DFT results

crystal; space group; system; theory; remark; result
Mg₄Pt₂Ag; R3̄m; (101̄1) surface plane, thickness t = 11.5 Å; PET-MAD-S 1.6 (machine-learned potential); -; surface energy γ 1.28 J/m2
Sc₅AuAl₄; P4/mmm; neutral vacancy on the Sc sublattice (site 3 of 3), 40-atom supercell; DFT-LDA; -; electronic density of states near the Fermi level (within about 0.4 eV) 0.639 states/eV per atom
LaTa₂N₄; Cmcm; Hf replacing La, 1-in-6 replacement; r2SCAN+SOC; -; electronic density of states near the Fermi level (within about 0.4 eV) 0.175 states/eV per atom
BaPt2In; P63/mmc; Rb substituting for Ba, 1 in 8; r2SCAN+SOC; -; ΔE_sub 1.85 eV
NbTi3O8; C2/m; neutral O vacancy (site 2 of 3), 36-atom cell, from the pure elements; MACE-MPA-0 (machine-learned potential); -; E_f 5.13 eV
LaAg₄Al₂; I4/mmm; -; hybrid DFT (HSE06); -; electronic density of states near the Fermi level (within about 0.2 eV) 0.338 states/eV per atom
Ba₄Na₄Se₃SF₄; I4mm; -; DFT (r2SCAN); -; atomic volume 23.8 Å^3/atom
ZrTa₃Al₂C₂; P3m1; -; r2SCAN+SOC; -; electronic density of states near the Fermi level (within about 0.2 eV) 0.314 states/eV per atom
vanadium digermanide; I4/mmm; (1 0 0) surface plane, thickness t = 8.1 Å; DFT (r2SCAN); doubtful; E_vac − EF 4.58 eV
HgSnBi2; R-3m; -; PET-OMat-S (machine-learned potential); doubtful: it relaxed to a cell whose proportions differ from the given one's by over 8%; ΔEf 0.10 eV/atom
Ca₂RuH₆; Fm3̄m; -; GW (G₀W₀@r2SCAN); -; computed band gap Eg 4.06 eV
Zr₄SnS₈; R3̄m; -; r2SCAN+SOC; -; electronic density of states near the Fermi level (within about 0.4 eV) 0.392 states/eV per atom
Cs₂AgCl₃; Pnma; neutral H interstitial defect, 48-atom supercell; BEEF-vdW; -; "total spin moment per cell 1 μB; max. atomic spin moment ms 0.280 μB"
Au₄In; C2/m; neutral In-on-Au antisite defect, 30-atom supercell; DFT (r2SCAN); -; electronic density of states near the Fermi level (within about 0.4 eV) 0.252 states/eV per atom
Cd₅S₃Te₂; Cm; neutral Cd-on-Te antisite defect (site 1 of 2), 30 atoms per supercell, pure elements as reference; DFT (PBEsol); -; E_f 2.53 eV
orthorhombic caesium lead chloride; Pnma; -; hybrid DFT (HSE06); -; "computed width of the largest electronic gap close to EF 3.225 eV; computed E_LUMO − E_HOMO 3.225 eV"